Computed values

4H-SiC (P63mc) with Ti on 1.56% of the C sites (7.6×10²⁰ cm⁻³), periodic array of neutral dopants, site beside 4 Si (quasi-cubic), at the undoped r2SCAN lattice, site symmetry m, no spin-orbit coupling by LAK on r2SCAN geometries (remark: not checked against measurements) => theoretical mean energy of the lowest impurity band in the gap above the valence band edge 1.13 eV, theoretical lower edge of the lowest in-gap impurity band relative to the VBM 1.00 eV, theoretical top of the lowest impurity-derived gap band above Ev 1.27 eV, lowest in-gap IB filling 100 %, titanium share of the lowest impurity-derived band in the band gap 45 %, Ti neighbor projection of the lowest in-gap impurity band 24 %